DFT results

RPBE on rescaled r2SCAN geometries predicts that an isolated [111] nanowire with a diameter of 0.59 nm, made of cobalt monosilicide [P2₁3] (20 atoms/cell, cell formula Co₁₀Si₁₀) (remark: a lower magnetic state may have been missed) has a DOS at E_F of 1.12 states/(eV atom).
transition-state theory with Eckart tunneling on PBE0-D3(BJ)//ωB97X-D3(BJ) predicts that the gas-phase reaction MoO₂Cl₂ + N₂H₄ → MoO₂(NH₂NH)Cl + HCl (remark: the same calculation in ωB97M-V missed its lab check on rates) has a log10 rate constant (cm3 molecule-1 s-1, 100 °C, high-P limit) of -16.6, a log10 rate constant (cm3 molecule-1 s-1, 200 °C, high-P limit) of -16.2, a log10 rate constant (cm3 molecule-1 s-1, 300 °C, high-P limit) of -16.0 and a log10 rate constant (cm3 molecule-1 s-1, 400 °C, high-P limit) of -15.8.
transition-state theory on HSE06-D3(BJ)//r2SCAN+rVV10 gives the reaction CH3* + H* → CH4(g) (recombinative desorption) at neighbouring atoms of two dimers in one row (Si-CH3 and Si-H) on clean Si(001)-(2×1) apart from the reaction site (2.36 nm² supercell) (remark: r2SCAN+rVV10 missed its lab check on barriers) a common logarithm of the reaction rate constant over the barrier (s⁻¹) at T = 400 °C of -7.6, a common logarithm of the reaction rate constant over the barrier (s⁻¹) at T = 600 °C of -2.8, a common logarithm of the reaction rate constant over the barrier (s⁻¹) at T = 800 °C of 0.1 and a common logarithm of the reaction rate constant over the barrier (s⁻¹) at T = 1000 °C of 2.2.
PBEsol + Boltzmann transport with a constant mean free path gives HP-LaPdSn (crystal structure from r2SCAN) (remark: the same calculation in r2SCAN missed its lab check; so anisotropic that a polycrystal's value can lie far from the mean) a n_H(295 K) from the magnitude of the mean Hall coefficient of 0.714 ×10²² cm⁻³ and a μ_H/λ at 295 K (mean free path λ in nm) of 2.00 cm² V⁻¹ s⁻¹.
r²SCAN predicts that an In atom (bonded to 5 O; 3.55 Å from the defect) at an O vacancy holding one H (charge -1; as H on metal; the missing O was bonded to 1 In, 2 Ga and 1 Zn; nearest metals Ga at 1.8 Å, In at 2.0 Å, In at 2.2 Å, Zn at 2.5 Å and In at 3.2 Å) in amorphous oxide with a metal composition of In:Ga:Zn = 1:2:1 (remark: not checked against measurements; a learned potential made the glass; the structure isn't a minimum in HSE06; metals trap two of the electrons, and in HSE06 such forms are almost never as stable as charge +1; without the cell's charged background, about 0.2 eV higher per unit of positive charge; with the core hole its sign may differ) has an In 1s binding energy shift in the initial-state approximation, relative to the In mean in the pristine film of -0.03 eV and a defect-induced initial-state shift in the In 1s binding energy of the same atom of 0.03 eV.
GGA-PBEsol predicts that the N-terminated rock-salt TiN(111) / Al-terminated θ-CuAl2(110) junction (listed from the bottom up, matched at 19:7 surface cells, strained by up to 1.4%, each crystal's close-packed rows turned from the last one's by 10°) (remark: the same calculation in r2SCAN missed its lab check; an idealized interface; a layer is distorted or partly rebuilt; a lower structure may exist) has an interfacial work of adhesion between the TiN underlayer and the CuAl₂ overlayer of 2.98 J/m2.
DD-PBE0 gives 3:2:1 amorphous In-Ga-Zn oxide (In:Ga:Zn atomic ratio) (remark: a learned potential made the glass) a high-frequency dielectric constant of 3.75.
ωB97M-V/SMD//B3LYP-D4 gives the wet-etch reaction in which aqueous OH⁻ breaks the Ge-Ge bond of germanium modeled as a GeH₂(OH)-GeH₃ cluster (3 additional explicit water molecules, 1 M etchant, associative mechanism) (remark: this method missed its lab check) a ΔE_el(separated reactants → reactant complex) of -43.9 kJ mol⁻¹, an electronic energy of the first transition state (Ge–O bond formation with hydrogen transfer) with respect to the isolated reactants of -17.2 kJ mol⁻¹, an electronic energy of formation of the first intermediate (adduct) from the isolated reactants of -38.3 kJ mol⁻¹, a second-transition-state electronic energy ΔE measured from the isolated reactants (Ge–Ge bond scission) of 0.5 kJ mol⁻¹, an electronic energy change from the isolated reactants to the second intermediate (bond cleaved, center bearing a new group) of -17.5 kJ mol⁻¹ and an electronic energy change from the separated reactants to transition state 3 (hydrogen transfer) of 33.0 kJ mol⁻¹.
LAK on r2SCAN geometries predicts that an O atom (bonded to 3 In and 1 Zn; 1.57 Å from the defect) at interstitial H (charge +1; as a hydroxyl; nearest metals Zn at 2.4 Å, Zn at 2.6 Å, In at 2.6 Å, In at 2.8 Å and In at 3.0 Å) in amorphous indium zinc oxide with an atomic In:Zn ratio of 1:1 (remark: such values missed their lab check; a learned potential made the glass) has a ¹⁷O quadrupolar coupling constant C_Q of 2.42 MHz.
r2SCAN+rVV10 gives a t-HfO₂ (100) slab in vacuum (P42/nmc, 8 cation layers) (1 adsorbed HF per face per 37 Å² surface unit cell, indices based on a 3.6 × 3.6 × 5.2 Å unit cell) (remark: not checked against measurements; it may have no barrier to the lower form; only metastable) a mean effective coordination number CN_eff for cation plane 1 from the top surface and its counterpart from the bottom surface of 5.8, a mean effective coordination number CN_eff for cation plane 2 from the top surface and its counterpart from the bottom surface of 6.95, a mean effective coordination number CN_eff for cation plane 3 from the top surface and its counterpart from the bottom surface of 6.55 and a mean effective coordination number CN_eff for cation plane 4 from the top surface and its counterpart from the bottom surface of 6.65.
ωB97X-D3(BJ) predicts that gaseous SrI⁻ (singlet, anion of: strontium monoiodide) has a ZPVE of 0.011 eV and a harmonic vibrational wavenumber of 169 cm⁻¹.
GGA-PBEsol predicts that hexagonal close-packed ruthenium (crystal structure from r2SCAN) has an a-axis ρ₀λ figure of merit in the constant-mean-free-path approximation of 5.17 ×10⁻¹⁶ Ω m², a ρ₀λ product along c (constant mean free path approximation) of 3.82 ×10⁻¹⁶ Ω m² and a ρ·λ (constant-MFP model, with ρ taken as 3/Tr σ) of 4.62 ×10⁻¹⁶ Ω m².
unimolecular rate theory on CCSD(T)//PBE0-D3(BJ) gives gaseous SiCl3OH (10 Pa in 100 Pa N₂) (remark: the same calculation in ωB97M-V missed its lab check on main-group rates) a log10(total rate constant/s⁻¹) for single-step unimolecular thermal decomposition at 100 °C of -22.5, a log10(total rate constant/s⁻¹) for single-step unimolecular thermal decomposition at 200 °C of -15.0, a log10(total rate constant/s⁻¹) for single-step unimolecular thermal decomposition at 300 °C of -10.1, a log10(total rate constant/s⁻¹) for single-step unimolecular thermal decomposition at 400 °C of -6.7 and a temperature giving a total first-order rate constant of 0.01 s⁻¹ for one-step unimolecular decomposition of 610 °C.
r2SCAN + T-matrix and Boltzmann transport predicts that Sn substituting for Si (SnSi) in 4H-silicon carbide (4H, hexagonal silicon site, neutral charge state, defect density 1e20 cm⁻³) (remark: this method missed its lab check) has an average phonon-defect scattering rate at 2 THz of 1.1 ns⁻¹, an average phonon-defect scattering rate at 3 THz of 11 ns⁻¹, an average phonon-defect scattering rate at 4 THz of 140 ns⁻¹, an average phonon-defect scattering rate at 6 THz of 180 ns⁻¹, an average phonon-defect scattering rate at 8 THz of 70 ns⁻¹ and an average phonon-defect scattering rate at 12 THz of 67 ns⁻¹.
ωB97X-D3(BJ) predicts that gaseous IrCp(OH2) (name: aqua(cyclopentadienyl)iridium) (remark: a ground state's spin is unsure) has a shortest central atom–ligand distance d(Ir–C) of 2.143 Å, a longest center-to-ligand Ir–C distance of 2.320 Å, an internuclear separation R(Ir–O) of 2.191 Å and a Cp(centroid)–Ir–O angle of 146 degrees.
harmonic transition-state theory on rev-vdW-DF2 gives CHCCH(ads) → CHCC(ads) + H(ads) on the Mo(111) surface (remark: this method missed its lab check on barriers) a decadic logarithm of the forward rate coefficient in s⁻¹ at 200 °C of 7.8, a decadic logarithm of the forward rate coefficient in s⁻¹ at 300 °C of 8.8, a decadic logarithm of the forward rate coefficient in s⁻¹ at 400 °C of 9.5 and a 300 °C reverse rate constant per site at unit coverages, log10(k/s⁻¹) of 5.0.
r²SCAN gives Au substituting for Al (AuAl) in sapphire (aluminum oxide) (in the q = +2 charge state) a smallest eigenvalue of the on-site force-constant matrix of Au of 50.0 eV/Å², an Au self-force constant in the principal direction of intermediate stiffness of 55.2 eV/Å² and an on-site spring constant k_max of gold in the direction of greatest stiffness of 55.2 eV/Å².
ωB97M-V//ωB97X-D3(BJ) predicts that gaseous AlPhCl2 (name: dichloro(phenyl)aluminium) has a positive-ion energy change on relaxing from the neutral's geometry of -0.23 eV.
transition-state theory on HSE06-D3(BJ)//r2SCAN+rVV10 predicts that the reaction N-H* + RuO4 → N-RuO3(OH)* on β-Si₃N₄(0001) surface terminated with 6.0 Si-H and 6.0 NH groups per nm² (10 Pa gas pressure, 1.50 nm² cell) (remark: r2SCAN+rVV10 missed its lab check on sticking probabilities; an electron probably moves on adsorption; with estimated vibrations) has a log10 of the rate constant from the adsorbed state in s⁻¹ at 250 °C of -2.6.
HSE06 ΔSCF on r2SCAN+rVV10 geometries predicts that a C atom (in C2H5; bonded to 2 H and C, and to Si of the surface) of reacted ZnEt2 (split into C2H5Zn (on Ge) and C2H5 (on Si)) on H/Si₀.₅Ge₀.₅(100)-(2×1) with two H per dimer, one on each atom (0.82 nm⁻² coverage) (remark: not checked against measurements; one random arrangement of the alloy; other products may be lower) has a core-level C 1s binding-energy shift (relative to C bonded to 2 H, C and Zn in gaseous ZnEt2) of -0.43 eV.
scalar-relativistic r2SCAN gives the C + S system (two neutral atoms in free space) (lowest-lying state found, central collision (b = 0), energy in the centre-of-mass frame) (remark: not checked against measurements; the basis may hold a barely bound electron too tightly) a distance of closest approach r_0 at E = 3000 eV of 0.1728 Å.
ωB97X-D3(BJ) gives gaseous SeI4⁺ (doublet, rearranged, cation of: selenium tetraiodide) a minimum internuclear distance r_min(Se–I) of 2.438 Å.
r2SCAN+rVV10 predicts that a freestanding (11-20)-oriented film of wurtzite ZnO (P63mc, 14 cation layers thick) (clean surface) (remark: not checked against measurements; the k-mesh can miss a band edge) has an average ionization potential of the two surfaces of 6.24 eV, an E_vac − E_CBM averaged over both faces of 4.89 eV and a calculated energy gap (counting any surface states) of 1.35 eV.
PBEsol ΔSCF on r2SCAN+rVV10 geometries gives an O atom (bonded to C and Ge; O-C 1.41 Å, O-Ge 1.88 Å) of gaseous bis(1-dimethylamino-2-methyl-2-propoxo)germanium (Ge(dmamp)2) (free gas-phase molecule) a binding energy E_b of the oxygen 1s level with respect to the vacuum level on a scale anchored to one measured peak of 535.71 eV and an E_B(O 1s) − E_B(O 1s of O bonded to 2 H in gas-phase H₂O) of -4.19 eV.
r2SCAN+rVV10 predicts that the reaction O-H* + O-Hf(NMe2)3* → (O)2Hf(NMe2)2* + HNMe2 (later ligand exchange; following O-H* + Hf(NMe2)4 → O-Hf(NMe2)3* + HNMe2; the grafted Hf is bonded to two O of the surface) on hydroxylated (-111) surface of monoclinic ZrO₂, bearing 4.5 bridging OH groups per square nanometre (1.33 nm² supercell) has a ΔZPE‡ of -0.12 eV.
CCSD(T)//ωB97X-D3(BJ) gives the reaction CFI₃(g) + e⁻ → CFI₂⁺(g) + I⁻(g) + e⁻ (remark: not checked against measurements) a thermochemical threshold at 0 K of 6.50 eV.
HSE06 ΔSCF on r2SCAN geometries gives an O atom (neighbours Ga at 1.93 Å (which has 4 O), In at 2.16 Å (6 O), In at 2.18 Å (5 O), In at 2.41 Å (6 O)) in amorphous oxide with a metal composition of In:Ga:Zn = 2:3:1 (defect-free quenched configuration #2) (remark: not checked against measurements; a learned potential made the glass) an O 1s core-level binding energy shift relative to the O average in the defect-free film of 0.11 eV.
GGA-PBEsol gives chemical (antisite) disorder in palladium monosilicide [Pnma] (S_LRO = 0.75, versus 1 for the ordered crystal and 0 for random site occupancy) (remark: a cell changed shape, which a film might not allow) a DOS at E_F of 0.30 states/(eV atom) and an E − E_perfect per atom of 0.148 eV/atom.
LAK on r2SCAN geometries predicts that a Ga atom (bonded to 4 O; 2.64 Å from the defect) at interstitial H (charge +1; as a hydroxyl; nearest metals Ga at 2.4 Å, Ga at 2.5 Å, Ga at 2.5 Å, Ga at 2.6 Å and Zn at 2.8 Å) in a-InGaZnO₄ (low density, 5.24 g/cc) (remark: such values missed their lab check; a learned potential made the glass) has a quadrupole interaction constant C_Q of the ⁷¹Ga nucleus of -16.5 MHz.
RPBE//r2SCAN+rVV10 predicts that the reaction Ga* + 3 F* + Sn(acac)2(g) → Ga vacancy + GaF2(acac)(g) + SnF(acac)(g) at a top Ga atom (originally bonded to 6 F) on GaF₃(01-12) surface at a six-coordinate site (2.01 nm² supercell) (remark: r2SCAN+rVV10 missed its lab check on which materials etch) has a total reaction energy per atom removed of 0.76 eV.
transition-state theory on optB88-vdW//r2SCAN+rVV10 predicts that the reaction [C6H6N]* + HfCpCl3 → Cl* + [C6H6N]Hf(C5H5)Cl2 (HfCpCl3 = trichloro(cyclopentadienyl)hafnium) at a full inhibitor layer of aniline (bound by aniline → C6H6N* + ½ H2; 5.4 per nm²) on bare Cu(111) (1.48 nm² cell, gas at 10 Pa) (remark: not checked against measurements; a surface atom is drawn up, over an unknown barrier; an inhibitor lifts off the surface, over an unknown barrier; from a constrained structure, not a true saddle; includes a rearrangement of the surface; the separated products may be too high; the top may be a constrained point on the way into the layer; the true top may be higher; with estimated vibrations) has a lg(r_net / s⁻¹) per site, competing pathways excluded, T = 150 °C of -12.6, a lg(r_net / s⁻¹) per site, competing pathways excluded, T = 250 °C of -9.6 and a lg(r_net / s⁻¹) per site, competing pathways excluded, T = 350 °C of -8.0.
HISS gives a Si-centred dangling bond with O₂Si back-bonds near the interface of SiO₂ grown on Si(110) (1.4 Å into the amorphous SiO2 from interface 1, total charge 0, reaction: Si-H + HF → Si-F + H2) (remark: one path at one site in one model; the products have a lower arrangement; not checked against measurements) a back-reaction barrier, E_b,rev of 2.25 eV and a ΔE = E_final − E_initial of -0.59 eV.